{"compound": "ordered W0.5Mo0.5SSe", "space_group": "Pm", "method": "PET-OMAD-S+D3(BJ) (machine-learned potential)", "bulk modulus K [GPa]": 77}
{"compound": "Co", "space_group": "Fm-3m", "method": "r²SCAN", "bulk modulus K [GPa]": 210, "experiment": "bulk modulus = 187 GPa (fcc)"}
{"compound": "CsF", "space_group": "P63/mmc", "method": "PBE+SOC", "bulk modulus K [GPa]": 19, "experiment": "CsF (NaCl structure, Fm-3m): bulk modulus = 23.5 GPa (298 K, adiabatic)"}
{"compound": "B2 AlNi", "space_group": "Pm-3m", "method": "GGA-PBE", "bulk modulus K [GPa]": 159, "experiment": "bulk modulus = 166 GPa"}